DFT results

When the yttrium indium selenide YInSe2 in R-3m (temperature: 600, bands: hse06, carriers: holes, doping: 19) is calculated with AMSET without the carriers' screening of phonons (r2SCAN's bands fitted to HSE06's, with spin-orbit coupling), the p-type carrier mobility at 600 K computed with AMSET is 33 cm²/(V s), the μh (AMSET, 600 K, second-best axis) is 21 cm²/(V s), the ratio of POP to total scattering rate for holes in the pristine crystal at T = 600 K is 97 %, the 1/τ_POP (holes, pure crystal, 600 K) is 217.6 per ps, the μh (p = 10¹⁹ cm⁻³, 600 K, AMSET) is 32 cm²/(V s) and the AMSET-predicted p-type electrical conductivity at a carrier density of 10¹⁹ cm⁻³ and T = 600 K is 52 S/cm.

When CuSbTe2 in C2/m is calculated with AMSET without the carriers' screening of phonons (r2SCAN's bands fitted to HSE06's, with spin-orbit coupling), the p-type carrier mobility at 600 K computed with AMSET is 43 cm²/(V s), the maximum p-type power factor at 600 K from AMSET is 22.8 μW/(cm K²), the AMSET thermopower at 600 K for 10¹⁹ cm⁻³ hole doping is 378 μV/K, the maximum p-type thermoelectric figure of merit at 600 K (assumed κL) is 0.97, the μh (AMSET, 600 K, second-best axis) is 46 cm²/(V s) and the 1/τ_POP (holes, pure crystal, 600 K) is 92.6 per ps.